the gas-phase dissociative electron attachment e⁻ + TeO2 → TeO + O⁻ by PBE0-D3(BJ)//ωB97X-D3(BJ) (remark: not checked against measurements) → thermochemical threshold energy at 0 K 2.14 eV
gas-phase dissociative ionization e⁻ + AlH2(nPr) → AlH(nPr)⁺ + H + 2 e⁻ by ωB97M-V//ωB97X-D3(BJ) (remark: not checked against measurements) → thermochemical threshold energy at 0 K 9.73 eV
ionizing electron–CF3CH2CHF2 collision yielding a rearranged CF3CH2 cation, neutral CHF2 and 2 free electrons in the gas phase, parent molecule: 1,1,1,3,3-pentafluoropropane by r2SCAN-D4//ωB97X-D3(BJ) → thermochemical threshold energy at 0 K 12.71 eV
the gas-phase dissociative ionization e⁻ + TiOBr → TiO⁺ + Br + 2 e⁻ by r2SCAN-D4//ωB97X-D3(BJ) (remark: not checked against measurements) → thermochemical threshold energy at 0 K 10.98 eV
the gas-phase dissociative ionization e⁻ + SnMe3(SMe) → SnMe3⁺ + SMe + 2 e⁻ by ωB97M-V//ωB97X-D3(BJ) (remark: not checked against measurements) → thermochemical threshold energy at 0 K 9.38 eV
gas-phase dissociative electron attachment e⁻ + AlCl2(dmp) → AlCl(dmp)⁻ + Cl, dmp: 3-dimethylaminopropyl by PBE0-D3(BJ)//ωB97X-D3(BJ) (remark: not checked against measurements) → thermochemical threshold energy at 0 K 4.66 eV
gas-phase dissociative electron attachment e⁻ + Ta(O)Me → TaMe + O⁻ by PBE0-D3(BJ)//ωB97X-D3(BJ) (remark: not checked against measurements) → thermochemical threshold energy at 0 K 6.61 eV
gas-phase dissociative ionization e⁻ + AlH2(nBu) → AlH(nBu)⁺ + H + 2 e⁻ by r2SCAN-D4//ωB97X-D3(BJ) (remark: not checked against measurements) → thermochemical threshold energy at 0 K 9.48 eV
dissociative electron ionisation of isolated SnH3(SiH3) (products: SnH3, SiH3⁺, 2 e⁻) by r2SCAN-D4//ωB97X-D3(BJ) (remark: not checked against measurements) → thermochemical threshold energy at 0 K 10.99 eV
gas-phase ion-pair formation e⁻ + Al(CH2SiMe3)Cl2 → AlCl2⁻ + CH2SiMe3⁺ (rearranged) + e⁻ by r2SCAN-D4//ωB97X-D3(BJ) (remark: not checked against measurements) → thermochemical threshold energy at 0 K 7.86 eV
gas-phase dissociative electron attachment e⁻ + NEtMe2 → NMe2⁻ + C2H5, parent molecule: ethyldimethylamine by B2GP-PLYP-D3(BJ)//ωB97X-D3(BJ) (remark: not checked against measurements) → thermochemical threshold energy at 0 K 2.72 eV
the gas-phase ion-pair formation e⁻ + SiCl2(OiPr) → SiCl2⁻ + OiPr⁺ (rearranged) + e⁻ by CCSD(T)//ωB97X-D3(BJ) (remark: not checked against measurements) → thermochemical threshold energy at 0 K 7.67 eV
ionizing collision of an electron with a free AlHI2 molecule producing AlHI + I⁺ + 2e by CCSD(T)//ωB97X-D3(BJ) (remark: not checked against measurements) → thermochemical threshold energy at 0 K 13.70 eV
the gas-phase dissociative electron attachment e⁻ + HfCp2Cl → HfCpCl + Cp⁻ by B2GP-PLYP-D3(BJ)//ωB97X-D3(BJ) (remark: not checked against measurements; a ground state's spin is unsure) → thermochemical threshold energy at 0 K 2.92 eV
gas-phase EI fragmentation AlCl2(OH) + e⁻ → [AlCl(OH)]⁺ + Cl + 2e⁻ by B2GP-PLYP-D3(BJ)//ωB97X-D3(BJ) (remark: not checked against measurements) → thermochemical threshold energy at 0 K 12.49 eV
gas-phase dissociative electron attachment e⁻ + PH2(tBu) → PH2 + tBu⁻ by r2SCAN-D4//ωB97X-D3(BJ) (remark: not checked against measurements) → thermochemical threshold energy at 0 K 2.64 eV
gas-phase ion-pair formation e⁻ + Hhfac → CF3C(OH)CHCO⁺ + CF3⁻ + e⁻, parent molecule: hexafluoroacetylacetone (enol) by r2SCAN-D4//ωB97X-D3(BJ) (remark: not checked against measurements) → thermochemical threshold energy at 0 K 8.95 eV
gas-phase dissociative electron attachment e⁻ + WOCl4(SMe2) → WOCl3(SMe2) + Cl⁻ by r2SCAN-D4//ωB97X-D3(BJ) (remark: not checked against measurements) → thermochemical threshold energy at 0 K -0.97 eV
the gas-phase dissociative ionization e⁻ + POBr2 → POBr⁺ + Br + 2 e⁻ by ωB97M-V//ωB97X-D3(BJ) (remark: not checked against measurements) → thermochemical threshold energy at 0 K 11.62 eV
neutral loss of SiH3 on electron ionization of gaseous SbH2(SiH3) (products: SbH2⁺ + SiH3 + 2 e⁻) by ωB97M-V//ωB97X-D3(BJ) (remark: not checked against measurements) → thermochemical threshold energy at 0 K 11.10 eV
the gas-phase dissociative electron attachment e⁻ + CoH2Cl → CoH2 + Cl⁻ by ωB97M-V//ωB97X-D3(BJ) (remark: not checked against measurements; unsure, as CCSD(T) disagrees; a ground state's spin is unsure; a species has a lower, rearranged form) → thermochemical threshold energy at 0 K -1.31 eV
gas-phase ion-pair formation e⁻ + TiCp(NH2) → TiCp⁺ + NH2⁻ + e⁻ by ωB97M-V//ωB97X-D3(BJ) (remark: not checked against measurements) → thermochemical threshold energy at 0 K 9.02 eV
the gas-phase dissociative electron attachment e⁻ + Si(CF3) → Si + CF3⁻ by B2GP-PLYP-D3(BJ)//ωB97X-D3(BJ) (remark: not checked against measurements) → thermochemical threshold energy at 0 K 1.10 eV
electron-induced heterolytic cleavage GeFBr → GeBr⁺ + F⁻ in the gas phase by B2GP-PLYP-D3(BJ)//ωB97X-D3(BJ) (remark: not checked against measurements) → thermochemical threshold energy at 0 K 9.26 eV